First-principles data

With rev-vdW-DF2, we obtain for AuAlAsCl in P3m1 an average volume per atom of 27.3 Å^3/atom. With MACE-MPA-0 (machine-learned potential), we obtain for TaNb3CP3 in R3m a shear modulus (VRH average) of 64.34 GPa, an isotropic Young's modulus in the Voigt–Reuss–Hill (VRH) scheme of 170.2 GPa, a c11 of 305.0 GPa, a c12 of 106.0 GPa, a c13 of 121.0 GPa and a c33 of 178.9 GPa. With DFT-LDA, we obtain for BaAl2HfO6 in P4/mmm a calculated bandgap of 2.03 eV. With PBE0@PBE, we obtain for a 2D sheet of BiSbTe3 (strained -1% along both in-plane axes) (remark: doubtful: the step to a band edge, which was taken from another method's bands, may not hold here) a calculated bandgap of 1.78 eV.